According to HSE06 on r2SCAN geometries, F-43m InP with [O_P] = 1.2×10²¹ cm⁻³ (6.25% of P sites) (without spin-orbit coupling, r2SCAN+rVV10 cell size and shape kept as before doping, periodically spaced neutral dopants) (remark: not checked against measurements; its carriers are neither clearly free nor bound) has a calculated mean energy of the in-gap dopant band (VBM = 0) of 1.45 eV, a calculated onset of the in-gap impurity band (VBM set to zero) of 0.47 eV, a calculated maximum energy of the in-gap impurity band (IB), referenced to E<sub>v</sub> of 1.56 eV, an in-gap impurity band (IB) occupancy of 50 %, a degree of localisation on O of the impurity band in the gap of 7 % and a contribution of the atoms neighboring O to the in-gap impurity band of 39 %.